Calculated properties

r²SCAN gives In2BiSe3S (space group C2/m) an average nearest-neighbor distance around S (CN = 4) of 2.732 Å and an average nearest-neighbor distance around Se (CN = 4) of 2.839 Å.
GGA-PBEsol gives orthorhombic Sn$_{3}$Ga$_{12}$Sb$_{6}$Te$_{2}$S (space group Fmm2, No. 42) an average nearest-neighbor distance around S (CN = 4) of 2.529 Å.
r²SCAN predicts that monoclinic HgCu$_{2}$GeTe$_{3}$S (space group Cm, No. 8) has an average nearest-neighbor distance around S (CN = 4) of 2.390 Å and an average nearest-neighbor distance around Te (CN = 4) of 2.656 Å.
HSE06 predicts that ZnCd4SeS4 (space group P1) has an average nearest-neighbor distance around S (CN = 4) of 2.515 Å.
r²SCAN gives orthorhombic Hg$_{3}$BeTe$_{2}$S$_{2}$ (space group Amm2, No. 38) an average nearest-neighbor distance around S (CN = 4) of 2.525 Å.
HSE06 predicts that monoclinic Zn$_{3}$Cd$_{3}$Te$_{2}$S$_{2}$Se$_{2}$ (space group Cm, No. 8) has an average nearest-neighbor distance around S (CN = 4) of 2.486 Å and an average nearest-neighbor distance around Te (CN = 4) of 2.700 Å.
GGA-PBEsol gives Cd2Hg2Zn4SeS7 (space group Pm) an average nearest-neighbor distance around S (CN = 4) of 2.440 Å and an average nearest-neighbor distance around Se (CN = 4) of 2.499 Å.
r²SCAN predicts that Cd4SeTeS2 (space group Amm2) has an average nearest-neighbor distance around S (CN = 4) of 2.579 Å.
HSE06 gives monoclinic B$_{8}$C$_{4}$Se$_{3}$S (space group C2, No. 5) an average nearest-neighbor distance around S (CN = 4) of 2.006 Å and an average nearest-neighbor distance around Se (CN = 4) of 2.060 Å.
HSE06 gives monoclinic Zn$_{2}$Cd$_{3}$MgTe$_{5}$S (space group Cm, No. 8) an average nearest-neighbor distance around S (CN = 4) of 2.512 Å and an average nearest-neighbor distance around Te (CN = 4) of 2.773 Å.
GGA-PBEsol gives orthorhombic ordered CdSe$_{0.25}$S$_{0.75}$ (space group Amm2, No. 38) an average nearest-neighbor distance around S (CN = 4) of 2.538 Å.
r²SCAN+D3(BJ) predicts that monoclinic Hg$_{4}$TeSO$_{8}$ (space group P2, No. 3) has an average nearest-neighbor distance around S (CN = 4) of 1.484 Å and an average nearest-neighbor distance around Te (CN = 4) of 1.829 Å.